First-principles data

Task: estimate the r²SCAN result for monoclinic SnIn4 (C2/m) (-1.5% biaxial strain parallel to (001)).
Answer: calculated E_gap 0.00 eV

Task: estimate the r²SCAN result for NiAs-type titanium monoselenide (+2% biaxial strain parallel to (11-20)).
Answer: electronic DOS in a window of about ±0.2 eV centered on the Fermi energy 0.562 states/eV per atom, ΔE vs. the undeformed cell 8.917 meV atom⁻¹ and half-trace of the in-plane stress tensor (compression negative) 4.387 GPa

Task: estimate the GGA-PBEsol result for BaSr3S4 (P4/mmm) (remark: doubtful).
Answer: effective mass of electrons 0.42 m₀

Task: estimate the rev-vdW-DF2 result for trigonal SnTe (tin(II) telluride) (P3m1).
Answer: ΔHf -0.22 eV atom⁻¹
Measurements on SnTe (NaCl structure (B1), Fm-3m) find a formation enthalpy of -61.2 kJ/mol (298 K).